Calculated properties

SOGGA11 predicts that BaSr$_{2}$NiO$_{4}$ (C2/c) has a maximum site-projected spin moment of 1.282 μB.